Computed values

Calculations on Ni replacing Ti (Ni_Ti) in tetragonal lead(II) titanate with r2SCAN with HSE06 band edges (remark: this method missed its lab check on levels) yield a zero-phonon line energy E_ZPL for capture of an electron by the defect with charge -1 of 2.37 eV, a Franck-Condon shift d_FC for capture of an electron by a center of charge -1 of 0.78 eV, an avg. phonon energy (e⁻ capture at q = -1) of 60 meV, a lower bound on the HR factor for electron capture at charge -1 of 13.0, a classical activation energy for non-radiative electron capture by a centre of charge -1 of 0.81 eV and a full width at half maximum of the emission band at 300 K for electron capture at charge -1 of 0.56 eV.
Calculations on interstitial F (Fᵢ) in cubic diindium trioxide (total magnetic moment 1 μB for q = 0 and 0 μB for q = -1) with DD-r2SCAN (remark: one vibration describes it poorly; such values missed their lab check) yield a 1D effective phonon energy ħΩ, charge 0, 0/-1 CCD of 21 meV, a Huang–Rhys S of the final charge state -1 after a vertical transition at the geometry of charge state 0 of 60 and a 1D effective phonon energy ħΩ, charge -1, 0/-1 CCD of 27 meV.
With DD-r2SCAN, we obtain for a defect pair of substitutional Sb and substitutional S (Sb_Si–S_Si) in diamond cubic elemental silicon (space group Fd3̄m) (total magnetic moment 0 μB for q = +1 and 1 μB for q = 0) (remark: it has rearranged away from the named sites) a total mass-weighted distortion ΔQ (+1/0) of 0.58 amu^½ Å and a largest single-atom relaxation between charge states +1 and 0 of 0.06 Å.
With rev-vdW-DF2//r2SCAN+rVV10, we obtain for the etch step (*N)SiF3 + HF(g) + H2O(g) → *NH + H2O(g) + SiF4(g) (HF breaking the last Si-N back bond, with H2O as the proton's relay; once the site has reacted with 2 HF) on amorphous Si₃N₄ slab bearing 4.3 NH₂ and 4.3 NH per square nanometer of surface (Si center with bond distances of 1.58, 1.58 and 1.58 Å to F and 1.67 Å to N before reaction, 1.67 Å bond cleaved, 1.16 nm² simulation cell) (remark: r2SCAN+rVV10 missed its lab check on barriers; its edge-sharing tetrahedra may be unusually reactive; one patch of a glass that a learned potential made; one site of one small amorphous model; the surface is metastable, as it has a lower form) a ΔE‡ measured from the separated reactants of 0.04 eV and an E(TS) − E(adsorbed products) of 0.91 eV.